crystal, case, functional, remark, result
monoclinic gallium oxide, "Zn-Mg pair (Zn_Ga–Mg_Ga), charge -1, spin 1/2, on the Ga site with 4 O at a mean 1.84 Å and the Ga site with 6 O at a mean 2.00 Å, about C1 symmetry, nucleus: Ga with 4 O at 1.83 to 1.86 Å, 3.3 Å from the atom with the most spin", HSE06, the isotropic part lacks core polarization, "isotropic hf interaction constant a of ⁶⁹Ga -15.4 MHz; b(⁶⁹Ga) (axial hf term, A∥ = a + 2b) 0.50 MHz"
wurtzite zinc oxide, "F-Ag pair (F_O–Ag_Zn), charge +1, spin 1/2, about Cs symmetry, nucleus: Zn with 4 O at 1.96 to 1.98 Å, 3.53 Å from the atom with the most spin", r²SCAN on HSE06 geometries, the isotropic part lacks core polarization, a_iso(⁶⁷Zn) -5.77 MHz; b(⁶⁷Zn) (hyperfine convention A∥ = a + 2b) 1.13 MHz
cluster of 5 zinc atoms on an octahedrally coordinated (1T) HfS2 monolayer, "lowest-lying isomer found, unreacted with the support", r²SCAN+rVV10, this method missed its lab check, "per-atom dissociation energy of the supported cluster into isolated adatoms 0.60 eV; energy to remove one atom from the cluster as an isolated adatom 0.66 eV; excess energy per atom relative to the bulk metal 0.90 eV; average energy per atom needed to remove all atoms of the cluster from the surface to vacuum as free atoms 0.79 eV; E_frag (3 + 2 atoms, fragments adsorbed) 0.96 eV"
the reaction CH3CH2I* → CH3CHI* + H* on Mo(110) precovered with 8.9 Cl per nm², 1.12 nm² cell, harmonic transition-state theory on rev-vdW-DF2, "this method missed its lab check on clean surfaces' barriers; the layer rearranges into a higher form than its reference, and a lower one may exist", "lg(k_fwd/s⁻¹) at 200 °C -6.8; lg(k_fwd/s⁻¹) at 300 °C -3.5; lg(k_fwd/s⁻¹) at 400 °C -1.2; log10 of the reverse rate constant in s⁻¹ at 300 °C, per site at unit coverages 9.4; common logarithm of the reaction probability per surface collision from the gas phase at 300 °C, layer blocking not included -17.3"
amorphous In-Zn oxide (In:Zn = 5:1), "In atom (bonded to 6 O; 2.78 Å from the defect) at interstitial H (charge -1; as a hydroxyl; nearest metals Zn at 2.5 Å, Zn at 2.7 Å, In at 2.8 Å, In at 2.8 Å and In at 2.9 Å)", r2SCAN, "not checked against measurements; a learned potential made the glass; it may ionize in a larger cell; metals trap two of the electrons, and in HSE06 such forms are almost never as stable as charge +1; without the cell's charged background, about 0.2 eV higher per unit of positive charge; with the core hole its sign may differ", "initial-state In 1s core-level shift (CLS) from the mean In binding energy in the defect-free film 0.44 eV; In 1s binding energy shift in the initial-state approximation, relative to the same atom without the defect 0.42 eV"
In-Ga-O in the amorphous phase (In:Ga at. ratio 1:2), "O atom (bonded to 2 In and 2 Ga; 3.26 Å from the defect) at an O vacancy (charge 0; the missing O was bonded to 1 In and 2 Ga; nearest metals Ga at 1.5 Å, In at 1.9 Å, Ga at 2.4 Å, In at 3.2 Å and Ga at 3.6 Å)", HSE06 on r²SCAN geometries, such values missed their lab check; a learned potential made the glass, ¹⁷O quadrupole coupling constant (C_Q) 3.33 MHz
splitting of chemisorbed CH4 into adsorbed CH3 and a hydrogen adatom on Al-terminated NiAl(100), -, harmonic transition-state theory on optB88-vdW//rev-vdW-DF2, the same calculation in rev-vdW-DF2 missed its lab check on barriers, "lg(k_fwd/s⁻¹) at 200 °C 1.4; lg(k_fwd/s⁻¹) at 300 °C 2.8; lg(k_fwd/s⁻¹) at 400 °C 3.9; log10 of the reverse rate constant in s⁻¹ at 300 °C, per site at unit coverages -2.4; log10 γ at 300 °C, γ = reaction probability per gas-surface collision -8.4"
"amorphous mixed oxide of indium, gallium and zinc in the atomic proportions 4:1:1", "O atom (neighbours In at 2.03 Å (which has 5 O), In at 2.12 Å (5 O), In at 2.17 Å (5 O); 2.7 Å from the defect) at an O vacancy (charge 0; the missing O was bonded to 3 In; nearest metals In at 1.7 Å, In at 2.1 Å, In at 2.5 Å, In at 3.1 Å and In at 3.1 Å)", r2SCAN, such values missed their lab check; a learned potential made the glass; it may ionize in a larger cell, ¹⁷O quadrupole coupling constant (C_Q) 5.11 MHz; asymmetry parameter of the nuclear quadrupole interaction 0.45